{"formula": "VSi2", "sg": "P6_222", "case": "C40 phase, under uniaxial tensile stress along [2-1-10]", "xc": "RPBE", "remark": "not checked against measurements", "engineering tensile strain at peak stress [%]": 17.5}
{"formula": "Ni2Si", "sg": "Pnma", "case": "Co2Si-type phase, cell edges b < a < c, stretched along [100] with zero transverse and shear stresses", "xc": "RPBE", "remark": "not checked against measurements", "engineering tensile strain at peak stress [%]": 6.2}